Computed values

r²SCAN+rVV10 predicts that Bi substituting for W (next to 4 S and 2 Se) in W2S3Se (C2/m) (1 in 8) (remark: doubtful: it includes the strain energy of another functional's geometry) has an energy of substitution of 6.28 eV.
DFT-PBEsol predicts that In (R-3m) has a density of states within about 0.4 eV of the Fermi energy of 0.422 states/eV per atom.
DFT-PBEsol gives ferroelectric orthorhombic zirconia(100) (5.3 Å film) an ionisation energy of 7.36 eV.
PET-OMat-S (machine-learned potential) predicts that a neutral Te vacancy (site 1 of 2) in Cd4SSeTe2 (P3m1) (32-atom cell, from the pure elements) has an E_form of 2.32 eV.
DFT (r2SCAN) predicts that ε-iron monosilicide (P2_13) has a calculated widest gap in the density of states around EF of 0.319 eV and a calculated occupied-unoccupied gap of 0.319 eV. As measured, it has a band gap of 0.06 eV (ε, B20).
AM05 gives the titanium tantalum carbide TiTa3C3 (R3m) a density of states within about 0.4 eV of the Fermi energy of 0.423 states/eV per atom.
DFT (r2SCAN) gives ordered Mg0.5Zn0.5Se (R-3m) a calculated widest gap in the density of states around EF of 0.858 eV and a calculated occupied-unoccupied gap of 0.858 eV.
PET-OMat-S+D3(BJ) (machine-learned potential) predicts that a neutral vacancy on the tungsten sublattice (site 1 of 2) in ordered W0.75Mo0.25S2 (Imm2) (24-atom cell, from the pure elements) has an E_form of 6.35 eV.
DFT-PBEsol predicts that tetragonal tungsten disilicide(001) (15.6 Å film) has a density of states within about 0.2 eV of the Fermi energy of 0.363 states/eV per atom.
PBE0@PBE predicts that the (10-10) face of lead cadmium sulfide PbCdS2 (R-3m) (3.5 Å film) has a calculated direct band gap of 2.256 eV.
PW91 gives the (010) face of bismuth sulfoiodide (BiSI) (Pnma) (6.2 Å film) (remark: doubtful: it includes the strain energy of another functional's geometry) a surface energy of 0.32 J m⁻².
DFT-PBE predicts that the (001) face of cobalt chromium silicide CoCrSi2 (P2_1) (4.6 Å film) has a surface energy of 2.09 J m⁻².
DFT-PBE predicts that the bismuth yttrium lutetium oxide Bi3Y2LuO9 (P31m) has an atomic volume of 14.7 Å³ per atom.
PBE+D3(BJ) predicts that a 2D slab of tin platinum sulfide SnPtS4 (P2/m) (3 layers) has a CBM depth below vacuum of 4.92 eV.
DFT-PBE gives AgTe2Se(100) (I4/mmm) (5.8 Å film) a mean nearest-neighbour distance of 2.727 Å, a film thickness t from the outermost nuclear positions of 3.562 Å and a minimum distance between any two atoms of 2.604 Å.
DFT-PBEsol predicts that a neutral vacancy on the silicon sublattice (site 4 of 8) in hafnium titanium tantalum silicide HfTi2TaSi8 (Pm) (24-atom cell, from the pure elements) (remark: doubtful: it includes the strain energy of another functional's geometry) has an E_form of 1.27 eV.